First-principles data

| Formula | Space group | System | Method | Remark | Isotropic ⁶⁹Ga hyperfine coupling a [MHz] | Axial ⁶⁹Ga hyperfine coupling b (A∥ = a + 2b) [MHz] |
|---|---|---|---|---|---|---|
| α-GaN | - | K(Ga), charge +1, spin 3/2, about Cs symmetry, nucleus: Ga with 4 N at 1.92 to 1.94 Å, 1.94 Å from the atom with the most spin, mean of 4 alike | hybrid DFT (HSE06) | a state with opposed spins is lower; the ground state is unsure; the isotropic part lacks core polarization | -31.9 | 0.39 |
| beta-Ga2O3 | C2/m | nearest-neighbor Ge(Ga)–Mg(Ga) pair, charge +1, spin 1/2, on the Ga site with 4 O at a mean 1.84 Å and the Ga site with 6 O at a mean 2.00 Å, about C1 symmetry, nucleus: Ga with 4 O at 1.82 to 1.90 Å, 1.9 Å from the atom with the most spin, the higher in isotropic coupling's size of 2 such | r2SCAN on HSE06 geometries | the isotropic part lacks core polarization; in a test radical the isotropic part was over 25% off the all-electron value | -59.1 | -1.08 |
| zinc-blende GaAs | - | Ti(i), charge +1, spin 3/2, about Td symmetry, nucleus: Ga with 4 As at 2.45 to 2.46 Å, 6.21 Å from the atom with the most spin, mean of 12 alike | hybrid DFT (HSE06) | the isotropic part lacks core polarization | 2.48 | 0.11 |